Formula & System & Functional & Remark & Harmonic frequency ω [cm-1] \\
\hline
(101) surface of α-cristobalite SiO$_{2}$ with 4.9 Q³ silanols/nm² & band of the bend of OH bonded to Si (the highest in wavenumber of 3 such; one mode per cell) at the reacting site after the step Mo(CO)6 → Mo(CO)5* + CO, cell area 1.6 nm² & PBEsol & such values missed their lab check in r2SCAN+rVV10; the product may have lower forms & 963 \\